Calculated properties

GaInO3 II (r2SCAN-optimized structure) was studied in G0W0 and the Wannier-Mott model, for the lowest exciton, which may be dark or indirect (remark: estimated for the indirect exciton, with the direct one at 3.75 eV, and with the binding by the Wannier–Mott model), where its theoretical optical gap equals 3.46 eV. Measurements on GaInO3 (β-Ga2O3 type, C2/m) find a band gap of 3.3 eV (approximate).